First-principles data

Formula & Symmetry & Case & Theory & Remark & Result \\
\hline
Al₂Ga₃Sb₅ & Cm & neutral point defect Sb(Ga) (site 1 of 3), supercell size: 30 atoms & PBEsol & - & calculated gap between filled and empty levels 0.000 eV \\
GaInSeTe & P6̄m2 & point defect P(Te), substituted fraction x = 1/8 & PBE+D3 & doubtful: the moment doesn't fit the electron count, so bands are partly filled on this k-mesh & calculated gap between filled and empty levels 0.000 eV \\
Zn6S5Se & P3m1 & As substituting for S (site 5 of 5), 1 in 20 & HSEsol & - & calculated gap between filled and empty levels 0.000 eV \\
WMoS3Se & P3m1 & neutral S-on-Mo antisite, 24-atom cell & LDA & - & calculated gap between filled and empty levels 0.000 eV \\
Th2SbO2I & P4mm & - & AM05 & - & calculated gap between filled and empty levels 0.000 eV \\
Si₆Ge₅Sn & P1 & neutral point defect V(Si) (site 4 of 6), supercell size: 24 atoms & LDA & - & calculated gap between filled and empty levels 0.000 eV \\
wurtzite InN & - & neutral point defect V(In), supercell size: 36 atoms & r2SCAN & - & calculated gap between filled and empty levels 0.000 eV \\
zinc blende GaAs & F4̄3m & point defect Ge(Ga), with 12.5% germanium & PBEsol & - & calculated gap between filled and empty levels 0.000 eV \\
ScYN₂ & P3m1 & point defect Zr(Y) (site 2 of 3), with 11.1% zirconium & PBE & - & calculated gap between filled and empty levels 0.000 eV \\
CsICl₂ & R3̄m & neutral point defect Clᵢ, supercell size: 32 atoms & HSE06@PBE & - & calculated gap between filled and empty levels 1.341 eV; net spin moment of the cell 1 μB; largest spin moment on one atom 0.194 μB \\
ZnCdO₂ & P3m1 & point defect N(O) (next to 1 Cd and 3 Zn), with 25% nitrogen & B3LYP & - & calculated gap between filled and empty levels 0.000 eV \\
BiTlSe₂ & R3̄m & (0001) biaxial strain ε_∥ = +1.2%, ordered-cell indexing & PBE & doubtful: the k-points may have missed a band edge, or a crossing of bands & calculated gap between filled and empty levels 0.051 eV \\
Ga₂TlLa₃Mg₃ & P3 & - & LDA & - & calculated gap between filled and empty levels 0.000 eV \\
GeC & P6̄m2 & neutral point defect V(Ge), supercell size: 36 atoms & HSE06 & - & calculated gap between filled and empty levels 0.034 eV \\
HfSiO4 & F-43m & Al substituting for Si, 1 in 4 & PBE0 & - & calculated gap between filled and empty levels 0.000 eV; net spin moment of the cell 1 μB; largest spin moment on one atom 0.159 μB \\
Ge₅SnN₈ & Pm & neutral point defect V(N) (site 4 of 8), supercell size: 28 atoms & LDA & - & calculated gap between filled and empty levels 0.000 eV \\
InGa3N4 & P3m1 & Ge substituting for Ga (site 2 of 3), 16.7% Ge & PBE & - & calculated gap between filled and empty levels 0.000 eV \\
t-Se & - & neutral point defect Hᵢ, supercell size: 27 atoms & LDA & - & calculated gap between filled and empty levels 0.000 eV \\
SnPb₃SeTe₃ & P4/mmm & point defect Sb(Pb) (next to 1 Se and 5 Te), substituted fraction x = 1/12 & PBEsol & - & calculated gap between filled and empty levels 0.000 eV \\
wurtzite ZnSe & - & neutral point defect Cᵢ, supercell size: 36 atoms & HSE06@PBE & - & calculated gap between filled and empty levels 1.079 eV \\
Pb₃S₂Se & P3̄m1 & - & LDA & - & calculated gap between filled and empty levels 0.026 eV \\
MoWTe₄ & P6̄m2 & point defect Cl(Te) (next to 3 Mo), substituted fraction x = 1/16 & MS2 & - & calculated gap between filled and empty levels 0.000 eV \\
Ga₄AsPSb₂ & Pm & point defect S(P), substituted fraction x = 1/4 & LDA & - & calculated gap between filled and empty levels 0.000 eV \\
InAlSb2 & R3m & Sn substituting for Al, under +0.75% of biaxial strain in the (0001) plane ({111} on the underlying cubic axes), 25% Sn & PBE & - & calculated gap between filled and empty levels 0.000 eV \\